Computed values

We ran PET-OMat-S (machine-learned potential) on BaSrTi$_2$O$_6$ (Cm, #8) (under biaxial strain of +1.5% in the (001) plane) and found that its volume is 13 Å³ per atom.

When hexagonal LiI is calculated with DFT-PBE, the lowest optical phonon at the zone centre (negative if imaginary) is 34.63 cm⁻¹.

We ran DFT-r2SCAN on Ba2NdFe3O7 (Fmmm) (remark: 4f levels left out) and found that its calculated gap between filled and empty bands at the mesh's k-points, which can be wider than the band gap (0 if under 0.1 eV) is 0.11 eV.

When V$_3$Ag$_3$B (Fd-3m, #227) is calculated with DFT-PBE, the energy of formation is 0.3 eV per atom.

When 10H-ZnS (P63mc) (-0.5% uniaxial strain along [11-20]) is calculated with DFT-PBEsol, the calculated smallest direct gap is 2.087 eV. In experiments on unstrained ZnS (β, zincblende, F-43m), the band gap is 3.84 eV.

We ran DFT-PBE on Al$_4$GeO$_8$ (C2/m, #12) and found that its volume is 10 Å³ per atom.

When Y$_2$Sc$_5$InN$_8$ (Cmmm, #65) (+1.5% shear, axes [010] and [001]) is calculated with DFT-HSE06, the calculated band gap is 1.5 eV.

When Mg2STe (P3m1) is calculated with PET-OMat-S (machine-learned potential), the volume is 28 Å³ per atom.

We ran LDA (VWN) on Co2Pd (P-3m1) and found that its density of states within about 0.2 eV of the Fermi level is 0.918 states/eV per atom, its mean Fermi velocity is 3.597 10⁵ m/s, its spin polarisation near the Fermi level is -60.98 % and its largest spin moment on one atom is 1.797 μB.

When InGaAlAs3 (Cm) is calculated with SevenNet-0 (machine-learned potential), the elastic Debye temperature is 251.2 K.

When CoAu2Cu (C2/m) (+2% biaxial strain in the (100) plane) is calculated with revPBE, the net moment is 0.4 μB per atom.

When 2H-AgNiO2 (P63/mmc) is calculated with DFT-PBE (remark: without LO-TO splitting), the top optical phonon is 552 cm⁻¹.